Simulation summary

According to r2SCAN+rVV10, Bi3Se4Br(401) surface (space group No. 12) has a surface energy of 0.28 J/m2.

According to r2SCAN+rVV10, chalcopyrite zinc silicon arsenide(100) surface has a surface energy of 1.05 J/m2.

At the DFT (r2SCAN) level, TiGe2O6(110) surface (space group No. 136) shows a surface energy of 0.91 J/m2.

At the DFT (r2SCAN) level, the (110) surface of Ho5BeS4 (space group I4/m) shows a surface energy of 0.95 J/m2.

According to r2SCAN+rVV10, alpha-cobalt iodide(01-11) surface (space group No. 164) has a surface energy of 0.32 J/m2.

According to DFT (r2SCAN), Sr2BiRhO6(31-1) surface (space group No. 12) has a surface energy of 0.97 J/m2.

At the DFT (r2SCAN) level, ScHf2Sn(111) surface (space group No. 123) shows a surface energy of 1.39 J/m2.

At the DFT-PBEsol level, Ga3Te(10-11) surface (space group No. 166) shows a surface energy of 0.47 J/m2.

According to r2SCAN+rVV10, AsPO5(010) surface (space group No. 19) has a surface energy of 0.93 J/m2.

According to DFT (r2SCAN), the (010) surface of VO (vanadium monoxide) (space group No. 59) has a surface energy of 1.41 J/m2.

At the r2SCAN+rVV10 level, Sr14Sn3As12(01-12) surface (space group No. 146) shows a surface energy of 0.84 J/m2.

At the DFT (r2SCAN) level, Y3Ti2N4(20-3) surface (space group No. 12) shows a surface energy of 1.96 J/m2.